Formula	Symmetry	System	Functional	a-axis length [Å]	Lattice parameter c [Å]	Average of the 6 shortest interatomic distances from the doping site [Å]	Relative variation of the volume per atom [%]
ScAlN2	R-3m	Si at the Al position, on 1 of 7 sublattice sites	GGA-PBE	3.035	14.85	2.003	-1.267